DFT results

Crystal  Space group  System  Method  Remark  Result
HfSiO4  I41/amd  Zn on Hf's site, net spin 1 μB at charge +1 and 0 μB at charge 0  DD-r²SCAN  the same atoms are lower as another defect  ΔQ in the one-dimensional configuration coordinate diagram (+1/0) 3.42 amu^½ Å; maximum atomic displacement between charge states +1 and 0 0.24 Å
bare Ru(0001) surface  -  band of the skeletal bend at C bonded to two C and four Ru (mixed with the antisymmetric Ru-C stretch of C bonded to two C and four Ru; antisymmetric Ru-C stretch of CH bonded to two C and two Ru; one mode per cell) at the reacting site after the step RuCp2 → C10H9Ru* + H* (RuCp2 dissociates at a C-H bond of a ring), cell area 1.0 nm²  r²SCAN+rVV10  not checked against measurements; the product may have lower forms  IR intensity per cell from the dynamic dipole normal to the surface 3.6 km/mol
a-InGaZnO$_{4}$ with 6.9 surface OH sites per nm²  -  band of the torsion of OH bonded to Ga (one mode per cell) at the reacting site before the step O-H* + AlMe3 → O-AlMe2* + CH4, cell area 1.2 nm²  r²SCAN+rVV10  not checked against measurements; one small patch, and a learned potential made the glass  IR intensity per cell from the dynamic dipole normal to the surface 19 km/mol
a-GeS$_{2}$  -  reaction S-S + HBr → S-Br + H-S of one molecule with one S-S bond, lowest located in a site search for this bond type  rev-vdW-DF2 on r²SCAN+rVV10 geometries  the same calculation in r2SCAN+rVV10 missed its lab check on reaction energies; a learned potential made the glass  reaction energy relative to the gas-phase molecule and the pristine glass (negative = exothermic) -0.61 eV
breaking of the silicon-silicon bond in SiF$_{3}$-Si(OH)$_{3}$ (a molecular model of silicon) by the HF$_{2}$⁻ ion in water  -  microsolvated by 3 extra waters, 1 mol/L etchant, associative route  PBE0-D3(BJ)/SMD//B3LYP-D4  this method missed its lab check  free energy of TS4 (2 hydrogen transfers) relative to the isolated reactants at 25 °C 33.7 kJ mol⁻¹; G(product complex) − G(separated reactants) at 25 °C -158.9 kJ mol⁻¹
amorphous multicomponent oxide with In, Ga and Zn cations in a mole ratio of 1:3:2  -  O atom (bonded to 3 In and 1 Zn; 3.64 Å from the defect) at interstitial H (charge -1; as a hydroxyl; nearest metals Ga at 2.5 Å, Zn at 2.5 Å, Zn at 2.6 Å, Ga at 2.7 Å and In at 2.9 Å)  r²SCAN  not checked against measurements; a learned potential made the glass; metals trap two of the electrons, and in HSE06 such forms are almost never as stable as charge +1; includes a lasting rearrangement of the glass; without the cell's charged background, about 0.2 eV higher per unit of positive charge; with the core hole its sign may differ  initial-state O 1s binding energy relative to the average for oxygen in the defect-free film -0.14 eV; initial-state contribution to the O 1s binding energy shift, referenced to the same atom with no defect present 0.09 eV
SiH$_{3}$CH$_{3}$* dissociation to SiH$_{2}$CH$_{3}$* + H* over Si-precovered, Si-terminated tetragonal MoSi$_{2}$(112) (16.9 adatoms/nm²)  -  surface cell area 1.24 nm²  harmonic transition-state theory on RPBE//rev-vdW-DF2  the surface itself rearranges; the layer rearranges into a lower form than its reference; the layer has a lower arrangement that the search missed; counts from the reactant's rearranged layer; the reactant is unbound in this method, so this means little  log10 k$_{f}$(200 °C) in s⁻¹ 7.3; log10 k$_{f}$(300 °C) in s⁻¹ 8.1; log10 k$_{f}$(400 °C) in s⁻¹ 8.7
amorphous multicomponent oxide with In, Ga and Zn cations in a mole ratio of 5:1:3  -  O atom (bonded to 4 In and 1 Zn; 2.76 Å from the defect) at an O vacancy holding one H (charge +1; as H on metal; the missing O was bonded to 2 In and 2 Zn; nearest metals Zn at 1.8 Å, In at 2.2 Å, In at 2.2 Å, Zn at 2.9 Å and Zn at 3.5 Å)  LAK on r²SCAN geometries  such values missed their lab check; a learned potential made the glass  ¹⁷O quadrupole coupling constant (C_Q) 3.71 MHz
CpH(ads) → Cp(ads) + H(ads) on Rh(100)  -  -  optB88-vdW//rev-vdW-DF2  not checked against measurements  energy change of the surface reaction, each species adsorbed on its own -0.69 eV
gas-phase reaction TiMe(OMe)3 → Ti(OMe)3 + Me  -  -  ωB97M-V//PBE0-D3(BJ)  -  Gibbs free energy of reaction at 700 K and 1 bar 111 kJ mol⁻¹
Q³ α-cristobalite SiO$_{2}$(101) surface (4.9 SiOH nm⁻²)  -  band of the twist of CH2 bonded to two C (mixed with the rock of CH3 bonded to C; one mode per cell) at the reacting site before the step O-Ru(EtCp)* + N2H4 → O-Ru(NHNH2)* + EtCpH (earlier: Ru(EtCp)(dmpd) binds at O-H and loses dmpd as Hdmpd; dmpd = 2,4-dimethylpentadienyl), cell area 1.6 nm²  rev-vdW-DF2  such values missed their lab check in r2SCAN+rVV10  ν̃_harm 1242 cm-1
the reaction SiCl2OCH3* → SiClOCH3* + Cl* on Si-terminated ZrSi2(021) (axes c < a < b)  -  -  optB88-vdW//rev-vdW-DF2  the same calculation in rev-vdW-DF2 missed its lab check  barrier height from the adsorbed reactant to the transition state 0.89 eV
an extra Ir atom in amorphous InGaZnO4  -  charge +3, Fermi level at mid-gap, mean over cells' lowest sites  HSE06 on r²SCAN geometries  not checked against measurements; a learned potential made the glass; charge or spin leaves the guest in some cells; an electronic state is unsure  dissolution energy with respect to a free Ir atom -6.98 eV
rutile GeO$_{2}$ (P42/mnm) containing 1.5×10²¹ cm⁻³ substitutional H on O sites (2.08% site fraction)  -  neutral dopants in a periodic supercell, undoped r2SCAN lattice parameters, without SOC  LAK on r²SCAN geometries  not checked against measurements; the mass is rough, as the band is strongly mixed  Fermi velocity relative to that of the undoped band, corrected for supercell zone folding 0.59
unsupported 6-cation-layer (100) slab cleaved from ferroelectric o-ZrO$_{2}$ (Pca21)  -  polar axis along c, each face with 2 extra O in peroxide form per 26 Å² surface cell  PBEsol on r²SCAN+rVV10 geometries  not checked against measurements; the bare film is only metastable  chemisorption energy per O from O$_{2}$ as a peroxo species on the bare film (negative when favoured) 0.215 eV
homogeneous gas reaction ZrCl$_{4}$ + GeH$_{2}$ → Zr(GeH$_{2}$Cl)Cl$_{3}$ (bond insertion)  -  -  ωB97M-V//ωB97X-D3(BJ)  this method missed its lab check on transition metals' reaction enthalpies; the bond is only partly broken in the product  298 K reaction enthalpy -87.7 kJ mol⁻¹; reaction Gibbs energy Δ$_{r}$G at 100 °C and 1 bar -34.0 kJ mol⁻¹; reaction Gibbs energy Δ$_{r}$G at 200 °C and 1 bar -19.2 kJ mol⁻¹; reaction Gibbs energy Δ$_{r}$G at 300 °C and 1 bar -4.6 kJ mol⁻¹; reaction Gibbs energy Δ$_{r}$G at 400 °C and 1 bar 10.0 kJ mol⁻¹
hydroxylated m-HfO$_{2}$($\bar{1}$11) (2.3 terminal OH and 2.3 μ-OH per nm²)  -  band of the Hf-O stretch of OH bonded to Hf (mixed with the motion of the slab's own bonds; torsion of OH bonded to Hf; one mode per cell) at the reacting site before the step O-H* + ZrCl4 → O-ZrCl3* + HCl, cell area 1.3 nm²  rev-vdW-DF2  such values missed their lab check in r2SCAN+rVV10; less sure, as it couples to atoms that were held  ν̃_harm 527 cm-1
cluster of 5 indium atoms on the otherwise adsorbate-free (110) face of rutile TiO$_{2}$  -  unreacted with the surface  GGA-PBEsol  the same calculation in r2SCAN+rVV10 missed its lab check; a larger cell may hold a lower, longer shape; depends on the slab's thickness  E$_{upright}$/heaped − E$_{flat}$ 0.36 eV
first transition state in the aqueous cleavage of the Si-O bond of Si(CF3)(OH)2-OSiH3 (a cluster model of a low-k film or a silane's monolayer) by F⁻  -  3 further explicit waters, etchant at 1 mol/L, associative path; at this point: Si-F forms  ωB97M-V/SMD//B3LYP-D4  -  Si(central)–O(leaving) Wiberg index 0.71; net atomic charge of the silicon centre from intrinsic atomic orbitals 1.77 e; charge of the departing O atom in the intrinsic atomic orbital basis -1.01 e; Wiberg index for the partially formed Si-F bond 0.14
V_O–2F complex near the a-SiO$_{2}$/β-Ga$_{2}$O$_{3}$($\bar{2}$01) interface  -  interface 1, 1.0 Å deep in β-Ga$_{2}$O$_{3}$  r²SCAN  one site in one model; not checked against measurements  binding energy (positive if bound) relative to 2 separate atoms of interstitial F 6.3 Å into the β-Ga2O3 (Fermi level at the VBM of β-Ga2O3) 5.73 eV; binding energy (positive if bound) relative to 2 separate atoms of interstitial F 6.3 Å into the β-Ga2O3 (Fermi level at mid-gap of β-Ga2O3) 5.73 eV; binding energy (positive if bound) relative to 2 separate atoms of interstitial F 6.3 Å into the β-Ga2O3 (Fermi level at the CBM of β-Ga2O3) 2.77 eV
zinc-blende GaP  F$\bar{4}$3m  $\mathrm{V_{P}}$–$\mathrm{Zn_{Ga}}$, charge +2, atom: Zn with 3 P at 2.29 Å, part of the defect  PBEsol ΔSCF on r²SCAN geometries  such values missed their lab check, which had only other elements; one k-point can split like atoms by about 0.3 eV  Zn 2p core-level binding energy shift relative to substitutional Zn on the Ga site in charge state -1 1.34 eV
amorphous LaAlO3  -  reaction Al-O + H2S → Al-SH + H-O of one molecule with one Al-O bond, at one 1.73 Å bond picked for a low transition state, with the attacked Al bonded to 4 O, and the leaving O to 2 Al and 1 La at angles of 114° and 138° to the bond, in the product  r²SCAN+rVV10  a learned potential made the glass; other bonds change too; the attacked bond doesn't fully break  Al–O distance for the scissile bond (attacked to departing atom) 1.92 Å; Al–S distance (attacked atom to the molecule's S) 2.71 Å; separation of the migrating hydrogen from the molecule-derived sulfur 3.88 Å; distance between the leaving O and the transferred H 1.00 Å
reaction Ir(EtCp)(chd)* → Ir(cyclo[C(CHCH3)CHCHCHCH])(chd)* + H* on Ir(211) precovered with 1.6 (EtCp) per nm²  -  1.82 nm² cell, chd: 1,3-cyclohexadiene  harmonic transition-state theory on optB88-vdW//rev-vdW-DF2  the same calculation in rev-vdW-DF2 missed its lab check on clean surfaces' barriers; an adsorbate's ring lies on the surface, and has nearly left its metal; may be too fast, as any rise to the separated fragments isn't counted  log10 k$_{f}$(200 °C) in s⁻¹ 3.4; log10 k$_{f}$(300 °C) in s⁻¹ 5.0; log10 k$_{f}$(400 °C) in s⁻¹ 6.1
WSi$_{2}$  I4/mmm  vanadium diffusing by the vacancy mechanism, occupying the W lattice site, associated with a missing W atom  PBEsol on r²SCAN geometries  not checked against measurements; may not be converged with the cell's size  solute–vacancy binding energy (positive = attractive) -0.03 eV
antiferrodistortive SrTiO$_{3}$  -  $\mathrm{Co_{Ti}}$ center, charge +1, spin 1, about C1 symmetry, nucleus: Co with 6 O at 1.75 to 1.99 Å, part of the defect and with the most spin  DD-PBE0 on HSE06 geometries  a lower, rearranged state exists; some of the distortion may be the host's own  site spin magnetisation (Voronoi-cell integration) 1.552 electrons
isolated Os adatom on the bare MgO(100) surface  -  -  GGA-PBEsol  the same calculation in r2SCAN+rVV10 missed its lab check on barriers; assumes that the spin changes freely along the path; functionals disagree on its spin  E$_{d}$ (hopping, easiest direction) 0.645 eV
Si(100)-(2×1), with one H on each dimer atom  -  band of the rock of BH2 bonded to B (mixed with the wag of H bonded to two B; one mode per cell) at the reacting site after the step Si-H* + B2H6 → Si-B2H5* + H2, 1.2 nm² cell  r²SCAN+rVV10  the product may have lower forms  ν̃_harm 885 cm-1; harmonic wavenumber ν̃ of the deuterated analogue (D instead of H) 659 cm-1
InP  F-43m  ordered alloy with Si on 1 of 8 P sites, neutral In8P7Si cell of symmetry F-43m, in shear on (111) along [11-2], other stresses relaxed  r²SCAN  -  normal strain ε$_{n}$ across the shear plane at γ = 1.4% 0.0 %; normal strain ε$_{n}$ across the shear plane at γ = 3.5% -0.1 %; normal strain ε$_{n}$ across the shear plane at γ = 7% -0.2 %; normal strain ε$_{n}$ across the shear plane at γ = 10.5% -0.3 %; normal strain ε$_{n}$ across the shear plane at γ = 14% -0.4 %; normal strain ε$_{n}$ across the shear plane at γ = 17.5% -0.6 %
zinc-blende GaAs  F$\bar{4}$3m  $\mathrm{Pt_{Ga}}$ center, charge +1, spin 1, about Cs symmetry, nucleus: As with 4 Ga at 2.45 to 2.46 Å, 6.2 Å from the atom with the most spin, mean of 2 alike, the higher in isotropic coupling's size of 2 such  r²SCAN on HSE06 geometries  the ground state is unsure; sensitive to the k-mesh  eQV_zz/h at the ⁷⁵As nucleus 13.0 MHz; site spin magnetisation (Voronoi-cell integration) 0.027 electrons
hexagonal La$_{2}$O$_{3}$  -  $\mathrm{Sr_{La}}$–$\mathrm{Hf_{La}}$, charge 0, on the O site with 4 La at 2.37 to 2.45 Å, atom: Sr with 7 O at 2.43 to 3.02 Å, part of the defect  PBEsol ΔSCF on r²SCAN geometries  such values missed their lab check, which had only other elements  Sr 3d core-level binding energy shift relative to substitutional Sr on the La site in charge state -1 0.32 eV
wurtzite GaN  -  $\mathrm{S_{N}}$–$\mathrm{Mn_{Ga}}$, charge +1, spin 2, about Cs symmetry, nucleus: Ga with 4 N at 1.94 to 1.96 Å, 3.29 Å from the atom with the most spin, mean of 2 alike  HSE  the isotropic part lacks core polarization  smallest-magnitude principal value of the ⁶⁹Ga hyperfine tensor 16.4 MHz; ⁶⁹Ga A-tensor eigenvalue of intermediate magnitude 16.7 MHz; ⁶⁹Ga principal hyperfine coupling constant (largest in magnitude) 19.5 MHz
the reaction CF3CCHC(CF3)O* → CF3CCHC(CF2)O* + F* on Al/Cu-terminated θ-CuAl2(101)  -  -  optB88-vdW//rev-vdW-DF2  not checked against measurements  energy change of the surface reaction, each species adsorbed on its own -1.41 eV